r²SCAN+D3(BJ) gives P(S) in PdPtSTe (R3m) (substitution level 1/7) a density of states within about 0.4 eV of the Fermi level of 0.439 states/eV per atom.
GGA-PBEsol predicts that Si(C) (q = 0) in Ge4Si3C (R3m) (calculated in a cell of 32 atoms) has a density of states within about 0.4 eV of the Fermi level of 0.123 states/eV per atom.
LAK gives a neutral C vacancy in CSi3 (P3m1) (36-atom cell) a density of states within about 0.4 eV of the Fermi level of 0.112 states/eV per atom.
GGA-PBE gives Ga(Si) (next to 4 Sn) in Sn2GeSi5 (R3m) (doped with 5% gallium) (remark: doubtful: the cell isn't fully relaxed) a density of states within about 0.4 eV of the Fermi level of 0.095 states/eV per atom.
GGA-PBE gives S(Se) (next to 3 Mo) in TaMoSe4 (tantalum molybdenum selenide) (P-6m2) (substitution level 1/16) a density of states within about 0.4 eV of the Fermi level of 0.359 states/eV per atom.
r²SCAN gives Ag(Ti) in HfTiB4 (hafnium titanium boride) (P6/mmm) (substitution level 1/4) a density of states within about 0.4 eV of the Fermi level of 0.153 states/eV per atom.
LDA (VWN) predicts that calcium iridate (Cmcm) has a density of states within about 0.4 eV of the Fermi level of 0.543 states/eV per atom and a largest spin moment on one atom of 0.000 μB.
GGA-PBE predicts that C(N) (next to 4 In and 2 Y) in YIn3N4 (yttrium indium nitride) (Pm-3m) (substitution level 1/16) (remark: doubtful) has a density of states within about 0.4 eV of the Fermi level of 0.180 states/eV per atom.
DFT-LDA gives bcc molybdenum a density of states within about 0.4 eV of the Fermi level of 0.661 states/eV per atom.
GGA-PBEsol predicts that V(Si) (q = 0) in CeCo2Si2 (cerium cobalt silicide) (I4/mmm) (calculated in a cell of 25 atoms) (remark: doubtful: the average over energy may be far from the value at the Fermi level itself, and can even change the other way) has a density of states within about 0.4 eV of the Fermi level of 1.438 states/eV per atom.
optB88-vdW gives P(Te) (next to 3 Pd) in PdPtTe2 (palladium platinum telluride) (R3m) (substitution level 1/14) a density of states within about 0.4 eV of the Fermi level of 0.484 states/eV per atom.
GGA-PBEsol predicts that N(C) in Hf2CH (R-3m) (substitution level 1/7) has a density of states within about 0.4 eV of the Fermi level of 0.441 states/eV per atom.
r²SCAN predicts that GdCo3B2 (gadolinium cobalt boride) (P6/mmm) has a density of states within about 0.4 eV of the Fermi level of 0.419 states/eV per atom, a spin polarisation near the Fermi level of -15.00 % and a largest spin moment on one atom of 6.769 μB.
DFT-LDA predicts that Pt2In3Al intermetallic (Cmmm) has a density of states within about 0.4 eV of the Fermi level of 0.392 states/eV per atom.
GGA-PBEsol gives Li(i) (q = 0) in Ga2Al2N3P (P3m1) (calculated in a cell of 32 atoms) a density of states within about 0.4 eV of the Fermi level of 0.117 states/eV per atom.
PBE+D2 predicts that Ti2Cl3I2Br (Pm) has a density of states within about 0.4 eV of the Fermi level of 0.499 states/eV per atom and a largest spin moment on one atom of 0.008 μB.